Crystal	Space group	Theory	Result
orthorhombic BaSc19As13S7	Pmmm, orthorhombic	DFT-r2SCAN	magnetic moment per atom 0.00 μ_B/atom
tetragonal SmFe2Si2 (105)	I4/mmm, tetragonal	DFT-r2SCAN	work function 3.42 eV